First-principles data

[WC] Sr2Ni2SbAsN in P1, No. 1 (remark: doubtful: it includes the strain energy of another functional's geometry): E_mix (ref. Sr2Ni2As2N and Sr2Ni2Sb2N, both C2/m) = 17.64 meV per atom